First-principles data

crystal, space group, system, method, remark, result
hexagonal CrP, P63/mmc, "(11-20) surface plane, 9.1 Å slab", DFT-PBE, doubtful: it includes the strain energy of another functional's geometry, surface energy 1.93 J/m2
Cd3BeS3Se, R3m, "Cl substituting for Se, 1 in 4", DFT-PBEsol, -, theoretical widest gap near the Fermi level 1.235 eV; theoretical gap between filled and empty levels 0.000 eV
AuBr, -, nanosheet, PBEsol+D3(BJ), -, ionization potential 5.21 eV
cubic diamond (C), -, "(1 1 1) surface plane, 8.2 Å film with H-terminated surfaces", DFT (LDA), doubtful: it includes the strain energy of another functional's geometry, surface energy relative to the bulk and H2 molecules -1.060 J/m²